[DFT-HSE06] LiTaO2 (P63/mmc), (11-20) surface, 4.3 Å film: theoretical smallest direct gap = 0.342 eV
[DFT-r2SCAN] lanthanum scandium oxide (P-6m2, hexagonal): lattice constant a = 5.979 Å, lattice constant c = 3.011 Å